DFT results

We ran PBEsol on Na substituting for Al in Pt2CuAl in P4/mmm (1 in 8) and found that its density of states within about 0.4 eV of the Fermi energy is 0.263 states/eV per atom. When an As atom occupying a S lattice site (next to 4 Zn) in ordered Cd0.4Zn0.6S in Cm (substitution level 1/15) is calculated with r2SCAN, the cell parameter a is 6.847 Å, the unit-cell edge length b is 19.98 Å, the lattice parameter c is 3.942 Å, the ⟨d_NN⟩ (dopant site, 4-fold coordination) is 2.413 Å and the ΔV/V (per-atom volumes) is 0.970 %. When a thin (001)-oriented layer of HfSnO4 (~10 Å thick, indexed on the ordered crystal's axes) is calculated with GAM, the electron affinity χ is 4.30 eV. We ran r2SCAN+rVV10 on Pb3SrO4 in Cmmm and found that its volume per atom is 17.2 A^3/atom. When the (11-20) surface of Co3PtPd in R3m (9.2 Å film) is calculated with optPBE-vdW, the theoretical band gap is 0.00 eV. When a (100)-oriented AuCu2Zn surface in I-4m2 (slab thickness = 7.5 Å) is calculated with HSEsol (remark: doubtful: it includes the strain energy of another functional's geometry), the E_surf is 1.44 J m-2. When an I atom occupying a Se lattice site (5-fold site) in BaSe3 in Cmcm (substitution level 1/24) is calculated with r2SCAN+D3(BJ)-ATM (remark: doubtful: it includes the strain energy of another functional's geometry), the substitution energy is -0.66 eV. We ran HSE06 on a (010) film of SrCaGa2 (about 8 Å thick (on the ordered crystal's own axes)) (remark: doubtful: this k-mesh is coarse for a metal) and found that its work function Φ is 2.76 eV. When a (110)-oriented Ti4CuZn surface in P4/mmm (slab thickness = 6.2 Å) is calculated with r2SCAN, the E_surf is 2.14 J m-2. When the (110) surface of Heusler ScCu2Ga in Fm-3m (6.5 Å film) is calculated with PBEsol, the work function Φ is 4.06 eV. When a (010)-oriented Au3Sb2 surface in Pbam (slab thickness = 4.2 Å) is calculated with MVS (remark: doubtful), the density of states within about 0.2 eV of the Fermi energy is 0.319 states/eV per atom. When Ti5Pt3 in Cmmm is calculated with r2SCAN, the calculated density is 10.84 g/cc, the mean nearest-neighbour distance is 2.736 Å, the cell parameter a is 7.885 Å, the unit-cell edge length b is 8.219 Å, the lattice parameter c is 3.900 Å and the mean bond length at the Ti site for 12-fold coordination is 2.823 Å. We ran r2SCAN+SOC on a neutral vacant As site in Pd5AuAs in P4/mmm (28-atom simulation cell, with respect to the elemental phases) (remark: doubtful: it includes the strain energy of another functional's geometry) and found that its ΔE_f is 2.99 eV. When ScMnRuSi2 in I-4m2 is calculated with HSEsol, the theoretical band gap is 0.00 eV. We ran r2SCAN on TlTaF6 in Fm-3m and found that its theoretical minimum vertical band gap is 5.536 eV. When a neutral Hf vacancy in HfNiAuAl in P-3m1 (32-atom cell, from the pure elements) is calculated with HSE06 (remark: doubtful: it includes the strain energy of another functional's geometry), the ΔE_f is 3.51 eV. When an In atom occupying a Sn lattice site (site 1 of 3) in AuSn4Sb3 in Pmn2_1 (substitution level 1/16) is calculated with HSE06, the density of states within about 0.4 eV of the Fermi energy is 0.183 states/eV per atom. We ran HSE06 on a Si atom occupying a Sb lattice site (next to 4 Sb and 6 Zr) in Zr3Sb4 in I4/mmm (doped with 12.5% silicon) and found that its density of states within about 0.4 eV of the Fermi energy is 0.386 states/eV per atom. We ran r2SCAN on a neutral vacant Ti site (site 2 of 3) in NbTi3O8 in Pmm2 (24-atom supercell) and found that its average outward breathing displacement of the defect's nearest neighbours is 0.164 Å and its max. displacement of host atoms is 0.475 Å. We ran HSE12s on a (10-10)-oriented WCoGe surface in P-62m (slab thickness = 20.7 Å) (remark: doubtful: the cells may be in different spin or electronic states, so their differences needn't come from the stated change) and found that its density of states within about 0.2 eV of the Fermi energy is 0.362 states/eV per atom, its spin polarisation near the Fermi level is 8.49 % and its largest local spin magnetic moment μ_spin is 1.998 μ_B. When a thin (11-20)-oriented layer of K2CuCoH6 (≈11-Å-thick layer with the outermost H substituted by F, indices in the ordered crystal's lattice basis) is calculated with HISS, the electron affinity χ is 3.00 eV. We ran TM on a (010)-oriented FrLi2As surface in Pmmn (slab thickness = 7.0 Å) and found that its electron affinity χ is 2.07 eV. When a (010)-oriented Ag2In5Sn surface in Cm (slab thickness = 6.4 Å) is calculated with optB88-vdW (remark: doubtful: it includes the strain energy of another functional's geometry), the E_surf is 0.39 J m-2. When an In atom occupying a Cd lattice site in SrCd2As2 in P-3m1 (substitution level 1/12) is calculated with AM05 (remark: doubtful: it includes the strain energy of another functional's geometry), the substitution energy is 0.48 eV.